DFT results

SnAg3, thin film exposing the (100) face, thickness ≈ 7 Å, Ni substituted for the outermost Ag by PBE (remark: doubtful) -> density of states within about 0.2 eV of the Fermi energy 0.811 states/eV per atom
rhombohedral ordered In0.5Ga0.5Bi [R-3m, no. 166], (11-20) facet, film 8.5 angstroms in thickness by PW91 (remark: doubtful) -> density of states within about 0.2 eV of the Fermi energy 0.543 states/eV per atom
AlMoB MAB phase [Cmcm, no. 63], (001) facet, film 6.2 angstroms in thickness by PBEsol -> density of states within about 0.2 eV of the Fermi energy 0.687 states/eV per atom
AlCu [P4/mmm], (110) surface, 11.8 Å film by PW91 -> density of states within about 0.2 eV of the Fermi energy 0.345 states/eV per atom